DFT results

a vacuum-separated HfO2 (001) slab containing 6 cation planes and constructed from the nonpolar orthorhombic structure (space group Pbcn) (indices for (a, b, c) = (4.9, 5.7, 5.2) Å, 2 H2O(ads) per 28 Å² on each side) was studied in r2SCAN+rVV10 (remark: not checked against measurements), where its bulk-referenced out-of-plane strain between cation planes 1 and 2 (labeled from the surface, two-face average) equals 0.3 %, its bulk-referenced out-of-plane strain between cation planes 2 and 3 (labeled from the surface, two-face average) equals -0.1 % and its bulk-referenced out-of-plane strain between cation planes 3 and 4 (labeled from the surface, two-face average) equals 0.0 %. The band of the Si-O stretch of OH bonded to Hf and Si (mixed with the motion of the slab's own bonds; one mode per cell) at the reacting site after the step O-HfCl3* + N2H4 → O-HfCl2(NHNH2)* + HCl (earlier: HfCl4 binds at O-H and loses Cl as HCl) on α-cristobalite SiO2(101) with 4.9 single silanols per nm² (1.6 nm² cell) was studied in r2SCAN+rVV10 (remark: not checked against measurements; the product may have lower forms), where its IIR per cell (E ⊥ surface) equals 53 km/mol. An O atom (bonded to 1 In, 1 Ga and 2 Zn; to 1 In, 1 Ga and 1 Zn without the defect; 3.56 Å from the defect) at interstitial H (charge +1; as a hydroxyl; nearest metals Ga at 2.3 Å, Zn at 2.5 Å, Zn at 2.6 Å, Ga at 2.6 Å and Zn at 2.8 Å) in amorphous InGaZnO4 (cooled at 270 K/ps) was studied in r²SCAN (remark: such values missed their lab check; a learned potential made the glass; includes a lasting rearrangement of the glass), where its NQCC C_Q for ¹⁷O equals 1.25 MHz and its electric field gradient asymmetry parameter equals 0.48. CHNH adsorbed on Ru(0001) was studied in RPBE//rev-vdW-DF2 (remark: the same calculation in rev-vdW-DF2 missed its lab check), where its formation energy (gas-phase references: CH4, NH3, H2) equals 1.48 eV. Within binary-encounter-Bethe (BEB) theory on Hartree-Fock orbitals with an ωB97M-V threshold, gaseous Co(O2CH) (name: (formato)cobalt) (remark: not checked against measurements; Hartree-Fock's electronic state may differ from DFT's) is found to have a total electron impact ionisation cross-section at 50 eV of 6.39 Å², a total electron impact ionisation cross-section at 70 eV of 7.06 Å², a total electron impact ionisation cross-section at 100 eV of 7.25 Å², a total electron impact ionisation cross-section at 200 eV of 6.41 Å², a total electron impact ionisation cross-section at 500 eV of 4.21 Å² and a total electron impact ionisation cross-section at 1000 eV of 2.69 Å². Within transition-state theory on HSE06-D3(BJ)//r2SCAN+rVV10, the reaction SiCl4 → SiCl3* + Cl* (opening one of the surface's Si-Si bonds) on Si(100)-(2×1), with one H on each dimer atom (1.18 nm² cell, gas at 10 Pa) (remark: r2SCAN+rVV10 missed its lab check on sticking probabilities; other bonds change too; with estimated vibrations) is found to have a log10 of the net rate per site in s⁻¹ at 150 °C, ignoring competing reactions of -19.8, a log10 of the net rate per site in s⁻¹ at 250 °C, ignoring competing reactions of -16.0, a log10 of the net rate per site in s⁻¹ at 350 °C, ignoring competing reactions of -13.3 and a log10 of the net rate per site in s⁻¹ at 450 °C, ignoring competing reactions of -11.4. Bi4Ba3Li4 (Immm, no. 71) (r2SCAN-optimized geometry with lattice parameters a < b < c) was studied in GGA-PBEsol (remark: without dispersion, so weakly bound layers or chains may lie too far apart), where its average Fermi velocity equals 4.43 ×10⁵ m/s.